Calculated properties

Within GFN1-xTB (tight binding), trigonal Al3PAs2 (P3m1) (on the lattice of Ga3PAs2) is found to have a lowest optical phonon frequency at Γ (imaginary shown as negative) of 54.17 cm⁻¹. Within PET-MAD-S 1.6 (machine-learned potential), Al4PAs2Sb (P3m1) is found to have a lowest optical phonon frequency at Γ (imaginary shown as negative) of 53.71 cm⁻¹. Within Stillinger-Weber (force field), hexagonal HgZnS2 (P63mc) (+1.6% uniaxial strain along [11-20]) is found to have a lowest optical phonon frequency at Γ (imaginary shown as negative) of 39.14 cm⁻¹. Within MACE-MPA-0 (machine-learned potential), tetragonal BaSrPb2O6 (P4/mmm) is found to have a lowest optical phonon frequency at Γ (imaginary shown as negative) of -155.8 cm⁻¹. orthorhombic Ta2S5 (Pmmn) was studied in DFT-PBEsol, where its lowest optical phonon frequency at Γ (imaginary shown as negative) equals 25.66 cm⁻¹. Within Stillinger-Weber (force field), Hg4ZnS2Se3 (Imm2) is found to have a lowest optical phonon frequency at Γ (imaginary shown as negative) of 43.58 cm⁻¹. TiPBr (P3m1) (-0.5% biaxial strain in the (0001) plane) was studied in PBE+D3(BJ), where its lowest optical phonon frequency at Γ (imaginary shown as negative) equals 119.1 cm⁻¹. Y2ScInN4 (I4/mmm) (+1% biaxial strain in the (110) plane) was studied in PET-OMAD-S+D3(BJ) (machine-learned potential), where its lowest optical phonon frequency at Γ (imaginary shown as negative) equals 103.2 cm⁻¹. monoclinic CdHgZn2S4 (Cm) was studied in Stillinger-Weber (force field), where its lowest optical phonon frequency at Γ (imaginary shown as negative) equals 74.65 cm⁻¹. Within DFT-PBEsol, orthorhombic BAlAsSb (Pmm2) is found to have a lowest optical phonon frequency at Γ (imaginary shown as negative) of 65.80 cm⁻¹. Within DFT-PBEsol, WO3 (Pm-3m) (-2% uniaxial strain along [001]) is found to have a lowest optical phonon frequency at Γ (imaginary shown as negative) of -288.9 cm⁻¹. Within PET-OMat-S (machine-learned potential), orthorhombic Hf2CoPt3Si4 (C222) is found to have a lowest optical phonon frequency at Γ (imaginary shown as negative) of 35.28 cm⁻¹. trigonal TiTaNb2N4 (P3m1) was studied in PET-MAD-S 1.6 (machine-learned potential), where its lowest optical phonon frequency at Γ (imaginary shown as negative) equals 104.5 cm⁻¹. orthorhombic GaAlP2 (Pmn21) (+1.5% biaxial strain in the (001) plane) was studied in DFT-PBEsol, where its lowest optical phonon frequency at Γ (imaginary shown as negative) equals 97.66 cm⁻¹. A two-dimensional (2D) nanosheet of CrOCl (chromium(III) oxychloride) was studied in DFT (r2SCAN), where its lowest optical phonon frequency at Γ (imaginary shown as negative) equals 92.95 cm⁻¹. cubic Hf3SnO8 (P-43m) was studied in DFT (r2SCAN), where its lowest optical phonon frequency at Γ (imaginary shown as negative) equals 111.9 cm⁻¹, its average electronic part of the relative permittivity equals 4.730, its direction-averaged n(0) equals 2.175 and its Δn (n_e − n_o) equals 0.000.